Simulation summary

* orthorhombic Hg2TlCsSe4 (I222): an optimally tuned hybrid (PBE-based) tuned fraction of short-range exact exchange 29.6 %, spatial spread of the Wannier orbital on which the hybrid functional is tuned 2.82 Å²
* Ba3MgTa2O9 (P-3m1): DFT-r2SCAN lattice thermal conductivity along the most conductive direction at room temperature (BTE, r2SCAN) 6.40 W m-1 K-1
* MnIrO4 (Cmmm), temperature: 300: Boltzmann equation in r2SCAN mean fractional phonon linewidth ⟨Γ/ω⟩ at room temperature from r²SCAN 0.9 %, coherence fraction κC/(κP + κC) at room temperature from r2SCAN BTE calculations 0.00 %
* LiMn3O6 (C2/m): DFT-r2SCAN magnetic moment per atom 0.0 μB per atom
* tetragonal Sn3Fe2ZnCu6S12 (I-4), (112) face: DFT-r2SCAN (remark: may be polar) surface energy 0.5 J/m²
* NaSbP2Se6 (P21): AMSET (on r2SCAN's bands) electron drift mobility in the photodiode 2.9 cm²/Vs, hole drift mobility in the photodiode 2.2 cm²/Vs
* monoclinic CoMgSrN2 (C2/m), temperature: 600: Boltzmann equation in r2SCAN r2SCAN Boltzmann-equation mean phonon linewidth relative to frequency at 600 K 4.15 %, coherence fraction κC/(κP + κC) at 600 K from r2SCAN BTE calculations 5.42 %
* tetragonal Co3Fe2Mn (P4/mmm), (101) face: DFT-r2SCAN WF 4.0 eV